{"compound": "Ag₂MnSn", "space_group": "Fm3̄m, #225", "method": "PBEsol", "density [g/cc]": 9.193, "average nearest-neighbour interatomic distance [Å]": 2.837, "unit cell dimension a [Å]": 6.552, "average distance from the Ag site to its 8 nearest neighbors [Å]": 2.837}
{"compound": "Sb₂GaP₃", "space_group": "P3m1, #156", "method": "PBE", "density [g/cc]": 3.731, "average nearest-neighbour interatomic distance [Å]": 2.510, "unit cell dimension a [Å]": 3.822, "lattice parameter c [Å]": 14.29, "average distance from the Sb site to its 4 nearest neighbors [Å]": 2.920}